| Formula | Space group | Case | Functional | Remark | Result |
|---|---|---|---|---|---|
| nitrogen vacancy near the interface of silicon (111) with Si₃N₄ | - | at a depth of 1.2 Å in amorphous Si₃N₄ from interface 2, 3-fold coordinated by Si | HSE | one site in one model; this method missed its lab check | effective correlation energy U (charge 0) 0.50 eV |
| HgCd2 | I4/mmm | r2SCAN structure | HSE | - | ballistic conductance per area (across the (001) plane) 0.662 ×10¹⁵ S/m²; ballistic conductance per area (across the (100) plane) 0.679 ×10¹⁵ S/m²; ballistic conductance per area (across the (110) plane) 0.691 ×10¹⁵ S/m²; ballistic conductance per area (across the (101) plane) 0.700 ×10¹⁵ S/m²; ballistic conductance per area (across the (111) plane) 0.706 ×10¹⁵ S/m² |
| vanadium on W's site in free-standing monolayer WSe2 (2H) under 2% biaxial compression | - | - | HSE | such values missed their lab check | transition level above valence band (0/-1) 0.62 eV; transition level below conduction band (0/-1) 1.53 eV; transition level relative to the vacuum level (0/-1) -4.78 eV |
| bare Mo(110) versus bare amorphous HfO2 | - | initial uptake of MoCl5 with no inhibitor, at 10 Pa precursor | transition-state theory on r²SCAN+rVV10 (no better than guessing on published processes) | this method missed its lab check on sticking probabilities; first steps on ideal surfaces, not a film's selectivity; one patch of a glass that a learned potential made; this approach missed its lab check on selectivity; uptake on Mo(110) may be too high; uptake on bare HfO2 may be too high | log10 of the uptake rate on Mo(110) over that on bare HfO2 (250 °C) 0.0; log10 of the uptake rate on Mo(110) over that on bare HfO2 (400 °C) 0.0; log10 of the uptake rate on Mo(110) over that on bare HfO2 (550 °C) 0.0 |
| amorphous InGaZnO_x (In/Ga/Zn molar ratio 1/3/6) | - | O atom (bonded to 1 In, 1 Ga and 1 Zn; 3.02 Å from the defect) at an O vacancy holding one H (charge +1; as H on metal; the missing O was bonded to 1 Ga and 3 Zn; nearest metals Zn at 1.8 Å, Zn at 1.9 Å, Zn at 2.3 Å, Ga at 2.8 Å and Zn at 3.3 Å) | r²SCAN | such values missed their lab check; a learned potential made the glass | quadrupole coupling C_Q of ¹⁷O 5.27 MHz; field-gradient asymmetry η 0.39 |
| clean Si(001)-(2×1) | - | reaction BH3(g) → BH2* + H* (dissociative adsorption) at facing atoms of two dimer rows (bare Si and bare Si), 2.36 nm² slab cell | transition-state theory on HSE06-D3(BJ)//r²SCAN+rVV10 | r2SCAN+rVV10 missed its lab check on barriers; the path was followed in a higher electronic state | log10 of the rate constant of crossing the barrier in s⁻¹ (from the adsorbed state, 400 °C) 7.1; log10 of the rate constant of crossing the barrier in s⁻¹ (from the adsorbed state, 600 °C) 8.2; log10 of the rate constant of crossing the barrier in s⁻¹ (from the adsorbed state, 800 °C) 8.9; log10 of the rate constant of crossing the barrier in s⁻¹ (from the adsorbed state, 1000 °C) 9.4 |
| an isolated pair of neutral He and Mg atoms | - | lowest electronic state found, classical scattering by the repulsive part of the potential, He striking Mg at rest, by laboratory energy | scalar-relativistic r²SCAN | not checked against measurements | nuclear stopping cross section (at 116 eV) 30.5 eV Å²; nuclear stopping cross section (at 349 eV) 34.5 eV Å²; nuclear stopping cross section (at 1165 eV) 34.6 eV Å²; nuclear stopping cross section (at 3494 eV) 29.4 eV Å² |
| tetragonal Zr₂Cu | - | crystal structure from r2SCAN | HSE06 + Boltzmann transport with a constant mean free path | the same calculation in r2SCAN missed its lab check; the lattice has imaginary phonons at 295 K in one or more functionals; the mean Hall coefficient's sign depends on the scattering that is assumed | ordinary weak-field Hall coefficient at 295 K (negative if electron-like) (field along a) -2.62 ×10⁻¹⁰ m³/C; ordinary weak-field Hall coefficient at 295 K (negative if electron-like) (field along c) -2.64 ×10⁻¹⁰ m³/C; ordinary weak-field Hall coefficient at 295 K (negative if electron-like) (averaged over directions) -2.62 ×10⁻¹⁰ m³/C |